We ran r2SCAN meta-GGA on interstitial Ni at the core of the 30° Shockley partial dislocation with Ga core atoms in GaP (F-43m) (Burgers vector 1/6⟨112⟩, line along ⟨110⟩, glide plane (111), core structure: glide set, with its core atoms paired along the line, one defect per 15.4 Å of line) and found that its distance from Ni to its nearest atom (at the core, charge 0) is 2.23 Å, its Löwdin charge of Ni (at the core, charge 0) is 0.53 e, its distance of its best site from the core's centre (charge 0) is 1.3 Å and its excess Voronoi volume of its best site in the clean core (charge 0) is 3.8 %.
We ran r2SCAN meta-GGA on nickel on the gallium sublattice at the Ga-core 90° Shockley partial dislocation in GaAs (F-43m) (Burgers vector 1/6⟨112⟩, line along ⟨110⟩, glide plane (111), core structure: glide set, with the double-period reconstruction, one defect per 16.0 Å of line) and found that its distance from Ni to its nearest atom (in the bulk, charge -1) is 2.35 Å, its Löwdin charge of Ni (in the bulk, charge -1) is 0.81 e and its Hirshfeld moment of Ni (in the bulk, charge -1) is 1.25 μB.